First-principles data

Calculations on the gas-phase reaction Hf(CH3)2Cp2 + cyclo[CH2SiH2CH2SiH2] → Hf(CH2SiH2CH2SiH2(cyclo[CHCHCHCHCH]))(CH3)2Cp (second reactant: a molecular model of a carbosilane ring of two Si; surface modeled: a low-k organosilicate) with PBE0-D3(BJ)//ωB97X-D3(BJ) (remark: not checked against measurements; another of the model's groups binds in the highest saddle, which may lie too low; part of the path wasn't followed, so the barrier may be higher) yield an enthalpy of the singlet transition state relative to the separated reactants at 298 K of 191.4 kJ/mol. With PBE0-D3(BJ), we obtain for the gas-phase reaction Sc(OEt)3 + NH3 → Sc(NH2)(OEt)2 + EtOH (remark: not checked against measurements; the saddle lies below the separated products; the reactants first form a complex; the barrier from the reactants' complex may be much higher) a single-step enthalpy barrier at 298 K from separated reactants of -32.6 kJ/mol and an entropy change from separated reactants to the transition state of one step (298 K, 1 bar) of -170 J/(mol K). With ωB97M-V//PBE0-D3(BJ), we obtain for the gas-phase reaction Mo((CH3)3CN)2(N(CH3)2)2 → Mo((CH3)3CN)2(CH3NCH2) + HN(CH3)2 (remark: this method missed its lab check on main-group barriers; the saddle lies below the separated products) an activation enthalpy at 298 K (one step) of 167.5 kJ/mol. With ωB97M-V//ωB97X-D3(BJ), we obtain for the gas-phase reaction MoH2Cp2 + SiH3OSiOSiH3 → MoH(SiH(OSiH3)2)Cp2 (second reactant: a molecular model of a twofold Si, which is a silylene; surface modeled: silica) (remark: not checked against measurements) an enthalpy of the singlet transition state relative to the separated reactants at 298 K of 9.3 kJ/mol. Calculations on the gas-phase oxidative addition of NH3 to MoBr4 to form MoH(NH2)Br4 with PBE0-D3(BJ)//ωB97X-D3(BJ) (remark: the same calculation in ωB97M-V missed its lab check on activation energies) yield an enthalpy of the singlet transition state relative to the separated reactants at 298 K of 155.4 kJ/mol. Calculations on the gas-phase reaction MoEt5 → MoHEt4 + C2H4 with PBE0-D3(BJ) (remark: not checked against measurements) yield an enthalpy of activation at 298 K (one step) of 107.9 kJ/mol and an entropy change from reactants to transition state at 298 K and 1 bar, one step of -4 J/(mol K). With r2SCAN-D4//ωB97X-D3(BJ), we obtain for the gas-phase abstraction Ir(MeCp)(chd) + NH2 → Ir(cyclo[C(CH2)CHCHCHCH])(chd) + NH3 (chd: 1,3-cyclohexadiene) (remark: the same calculation in ωB97M-V missed its lab check on activation energies) an enthalpic barrier at 298 K from infinitely separated reactants along the doublet reaction path of 0.6 kJ/mol. With ωB97M(2)//PBE0-D3(BJ), we obtain for the gas-phase reaction SiMe4 + HF → SiMe3F + CH4 (remark: not checked against measurements; the barrier from the reactants' complex may be much higher) a single-step enthalpy barrier at 298 K from separated reactants of 149.5 kJ/mol.